MgFe2 [Fd-3m], neutral Fe vacancy, 24-atom cell, Mg-rich / GAM (remark: doubtful: it includes the strain energy of another functional's geometry) / defect formation energy 1.62 eV
Ta2W2Se7Te [Pm], neutral W vacancy (next to 4 Se and 2 Te), 24-atom cell, from the pure elements / rVV10 / defect formation energy 1.92 eV